V11Rb6O28 [P1, #1] / r²SCAN (remark: the magnetic order is undecided) / net moment 0.1 μB per atom
Mg3Au2In3 [Pn-3m] / r²SCAN / net moment 0.0 μB per atom
RhV3 [Pm-3n, #223] / GGA-PBE / net moment 0.0 μB per atom
CrNiO2 [R-3m, #166] / r2SCAN+U / net moment 0.5 μB per atom
Bi2Ca2TeCl5 [R-3m, #166] / r2SCAN+rVV10 / net moment 0.0 μB per atom
NaTaCl6 [P-31c] / r2SCAN+rVV10 / net moment 0.0 μB per atom
Mo4AlLiO8 [F-43m, #216] / r2SCAN+U / net moment 0.0 μB per atom
Nb3CN2 [P-3m1, #164] / GGA-PBE / net moment 0.0 μB per atom
Co3V2O8 (cobalt orthovanadate) [R-3m, #166] / r2SCAN+U / net moment 0.7 μB per atom
Ca2Ge3O8 [R-3m, #166] / HSE / net moment 0.0 μB per atom
FeTlCl3F [Pm, #6] / HSE / net moment 0.0 μB per atom
Gd3B2N4 [Immm] / r²SCAN / net moment 0.0 μB per atom
LiAg3F6 [R-3] / r²SCAN (remark: the magnetic order is undecided) / net moment 0.2 μB per atom
FeOHCl [P6_3mc, #186] / r2SCAN+rVV10 / net moment 0.0 μB per atom
MnTa2O6 (manganese tantalate) [P4_2/mnm, #136] / r2SCAN+U / net moment 0.0 μB per atom
PbDyLi [F-43m, #216] / r²SCAN (remark: 4f moments left out) / net moment 0.0 μB per atom